Simulation summary

compound	system	functional	remark	diffusion activation energy ED [eV]
added fluorine atom in amorphous Ta₂N	in one cell, at the highest saddle of the easiest endless path, with nearby atoms Ta 2.00, Ta 2.18, N 2.23, Ta 2.39, Ta 2.43 Å away, without zero-point energy	RPBE on rescaled r²SCAN geometries	not checked against measurements; a site's energy may be too low, if the glass itself settled; a most stable site has a host atom moved to another place, and a lower one may have been missed; for H in metallic glasses such barriers are mostly above the measured ones; a learned potential made the glass	2.56
an extra B atom in amorphous Ti35Si22N43	mean over cells, without zero-point energy	PBEsol on rescaled r²SCAN geometries	not checked against measurements; a most stable site has a host atom moved to another place, and a lower one may have been missed; an unconverged hop may be higher; for H in metallic glasses such barriers are mostly above the measured ones; a learned potential made the glass	2.02
added carbon atom in amorphous Ta₅₀Si₂₀N₃₀	average over simulation cells, zero-point energy not included	RPBE on rescaled r²SCAN geometries	not checked against measurements; a cell of the glass isn't fully settled; the settled glass's own saddles weren't calculated, which makes the barrier unsure; a most stable site has a host atom moved to another place, and a lower one may have been missed; for H in metallic glasses such barriers are mostly above the measured ones; a learned potential made the glass	2.48
added oxygen atom in amorphous Zr₄₁Si₁₁N₄₈	average over simulation cells, zero-point energy not included	PBEsol on rescaled r²SCAN geometries	not checked against measurements; a most stable site has a host atom moved to another place, and a lower one may have been missed; the glass itself settled at a site, which makes this unsure; leaves out a cell with no converged saddle; for H in metallic glasses such barriers are mostly above the measured ones; a learned potential made the glass	2.48